Calculated properties

[r²SCAN] tetragonal strontium nickel gallium germanide SrNiGaGe2 (space group I-4m2, #119): nearest-neighbour Ga–Ge distance = 2.50 Å, nearest-neighbour Ni–Ge distance = 2.50 Å, nearest-neighbour Sr–Ge distance = 3.25 Å
[r²SCAN] cubic yttrium cobalt carbide YCo3C (space group Pm-3m, #221): saturation magnetization = 0.69 T, degree of spin polarisation at the Fermi energy = 23 %
[r²SCAN] tetragonal Co2CaSiB (space group I4mm, #107): theoretical Eg = 0.00 eV
[r²SCAN] tetragonal ZrLa2N2S2 (space group I4/mmm, #139): volume = 19.2 Å³ per atom
[r²SCAN] hexagonal SnHf4C2Te (space group P-6m2, #187): Fermi-level density of states g(EF) in the presence of SOC = 0.29 per eV per atom
[r²SCAN] cubic copper nickel sulfide CuNi4S8 (space group F-43m, #216): plasma frequency = 2.46 eV, rms Fermi velocity ⟨v_F²⟩^(1/2) = 3.05 ×10⁵ m/s, interconnect figure of merit ρλ = 25.4 ×10⁻¹⁶ Ω m², transport spin polarization Pt = 47 %
[r²SCAN] cubic silver gold antimonide AgAuSb (space group F-43m, #216): ε1 at 633 nm = -1.7, optical dielectric constant (imaginary part, 633 nm) = 7.6
[r²SCAN+rVV10] triclinic C16H12BrFO2S (space group P-1, #2): S 3p orbital occupancy per atom = 2.7, VBM-referenced center of mass of the occupied S 3p partial DOS = -5.04 eV, Br 4p orbital occupancy per atom = 5.0, VBM-referenced center of mass of the occupied Br 4p partial DOS = -2.61 eV, F 2p orbital occupancy per atom = 5.2, VBM-referenced center of mass of the occupied F 2p partial DOS = -5.83 eV